Calculated properties

[r2SCAN ΔSCF on r2SCAN+rVV10 geometries] bare Cu(110) surface, Si atom (in C3H9Si; bonded to 3 C, and to 2 Cu of the surface) of the adsorbed product of the step SiMe3(NMe2) → SiMe3* + NMe2*, coverage 0.93 per nm² (remark: its lab check passed, but had no case like this; the product may have lower forms): core-level Si 2p3/2 binding energy (from the Fermi level, calibrated to one measured line) = 99.36 eV
[r2SCAN ΔSCF on r2SCAN+rVV10 geometries] pristine p(2×2)-reconstructed Si(100) with buckled dimers, surface Si atom (bonded to 3 Si, and to N of the adsorbate; 0.4 Å below the adsorbate-free surface's top heavy atom) beside reacted SiH2(NEt2)2 (split into C4H12NSi (on Si) and C4H10N (on Si)), coverage 0.42 per nm² (remark: its lab check passed, but had no case like this; other products may be lower): core-level Si 2p3/2 binding energy (from the vacuum level of the adsorbate-free surface, calibrated to one measured line) = 105.14 eV, core-level Si 2p3/2 binding-energy shift (relative to the substrate's own line) = 0.89 eV, initial-state part of the Si 2p3/2 shift (relative to the substrate's own line) = 0.80 eV, final-state (screening) part of the Si 2p3/2 shift (relative to the substrate's own line) = 0.09 eV
[PBEsol ΔSCF on r2SCAN+rVV10 geometries] dried amorphous SiO2, with strained, exposed Si and 1.4 free OH per nm², surface Si atom (bonded to H and 3 O; 1.4 Å below the adsorbate-free surface's top heavy atom) beside reacted SiH3(NMe2) (split into C2H8NSi (on O) and H (on Si)), coverage 0.69 per nm² (remark: its lab check passed, but had no case like this; one small patch, and a learned potential made the glass; the surface is metastable, as it has a lower form; other products may be lower): core-level Si 2p3/2 binding energy (from the vacuum level of the adsorbate-free surface, calibrated to one measured line) = 108.22 eV, core-level Si 2p3/2 binding-energy shift (relative to the substrate's own line) = -0.35 eV
[RPBE ΔSCF on r2SCAN+rVV10 geometries] Ru(0001), with a quarter layer of O in hcp hollows (2×2), Si atom (in CH3ClSi; bonded to C and Cl, and to O and Ru of the surface) of reacted SiMeCl3 (split into CH3ClSi (on O and Ru) and 2 × Cl (on Ru)), coverage 0.99 per nm² (remark: its lab check passed, but had no case like this; other products may be lower): core-level Si 2p3/2 binding energy (from the Fermi level, calibrated to one measured line) = 100.30 eV
[PBEsol ΔSCF on r2SCAN+rVV10 geometries] hydroxylated monoclinic HfO2(-111), with 2.3 terminal OH and 2.3 bridging OH per nm², Si atom (bonded to F and 3 C) of intact adsorbed SiMe3F, coverage 0.76 per nm² (remark: its lab check passed, but had no case like this; at best metastable, as a reacted form is lower): core-level Si 2p3/2 binding energy (from the vacuum level of the adsorbate-free surface, calibrated to one measured line) = 106.99 eV
[PBEsol ΔSCF on r2SCAN+rVV10 geometries] bare β-Si3N4(0001), surface Si atom (bonded to 3 N, and to Si of the adsorbate; 0.2 Å below the adsorbate-free surface's top heavy atom) beside reacted Si2H6 (split into SiH2 (on N and Si), H (on Si) and SiH3 (on N and Si)), coverage 0.67 per nm² (remark: its lab check passed, but had no case like this; the surface is metastable, as it has a lower form; other products may be lower): core-level Si 2p3/2 binding energy (from the vacuum level of the adsorbate-free surface, calibrated to one measured line) = 107.02 eV, core-level Si 2p3/2 binding-energy shift (relative to the substrate's own line) = 0.29 eV
[PBEsol ΔSCF on r2SCAN+rVV10 geometries] bare Cu2O(111), Si atom (in Cl3Si; bonded to 3 Cl, and to O of the surface) of reacted SiCl4 (split into Cl3Si (on Cu and O) and Cl (on Cu)), coverage 0.81 per nm² (remark: its lab check passed, but had no case like this; another termination may be more stable; the surface is metastable, as it has a lower form; includes a rearrangement of the slab; other products may be lower; less sure, as electrons probably drifted into a level that the hole pulls down): core-level Si 2p3/2 binding energy (from the vacuum level of the adsorbate-free surface, calibrated to one measured line) = 108.40 eV